LiPbF3 (R3c); r2SCAN meta-GGA; ΔHf: -2.79 eV per atom
BaGeCl6 (P63/m); r²SCAN+rVV10; ΔHf: -1.69 eV per atom
cubic RhMg₂H₆ (Fm3̄m); r2SCAN meta-GGA; calculated density: 3.67 g cm⁻³; formation energy ΔEcp relative to the most competing phases: 72 meV per atom; cohesive energy: 2.81 eV per atom; DOS at the Fermi level: 0.22 per eV per atom
Mo2NiB2 (P4/mbm); r2SCAN meta-GGA; calculated density: 8.80 g cm⁻³; formation energy ΔEcp relative to the most competing phases: 65 meV per atom; cohesive energy: 6.10 eV per atom; DOS at the Fermi level: 0.39 per eV per atom [measured: Mo2NiB2 (Immm): density = 8.836 g/cm³]
Cs2HgTiF6 (Fm-3m); r²SCAN+U; mean atomic volume: 22.3 A^3/atom
monoclinic boric oxide (C2); r2SCAN meta-GGA; calculated density: 2.39 g cm⁻³; formation energy ΔEcp relative to the most competing phases: 21 meV per atom; cohesive energy: 6.70 eV per atom [measured: B2O3 (amorphous, vitreous): density = 1.8766 g/cm³ (273 K); B2O3 (phase not stated): cohesive energy = 3145.7 kJ/mol (298.15 K, enthalpy of atomisation at 298 K)]
TiVCo4Ge2 (P4/mmm); r2SCAN meta-GGA; computed band gap: 0.00 eV
rhombohedral RuNiLiF₆ (R3); r²SCAN+rVV10; ΔHf: -2.27 eV per atom
rhombohedral Ti₂CaBaO₆ (R3); r2SCAN meta-GGA; computed smallest direct band-gap energy Eg,dir: 3.10 eV
Cr2PtAu (Pmmm); GGA-PBE; mean atomic volume: 15.1 A^3/atom
trigonal Hg₂Li₃CsS₄ (P3m1); r²SCAN+rVV10; mean atomic volume: 22.1 A^3/atom
rhombohedral Ho₂Sr₃O₆ (R3̄c); HSE06 hybrid DFT; mean atomic volume: 15.8 A^3/atom
orthorhombic copper(II) carbodiimide (Cmcm); r²SCAN+rVV10; calculated density: 4.07 g cm⁻³; cohesive energy: 5.08 eV per atom
hexagonal AgBaGe (P6̄m2); r2SCAN meta-GGA; mean atomic volume: 28.9 A^3/atom
trigonal potassium hexafluoroplatinate (P3̄m1); r2SCAN meta-GGA; calculated density: 4.88 g cm⁻³; cohesive energy: 3.79 eV per atom
Y2ScPt3 (Immm); r2SCAN meta-GGA; calculated density: 10.91 g cm⁻³; cohesive energy: 6.22 eV per atom; DOS at the Fermi level: 0.574 per eV per atom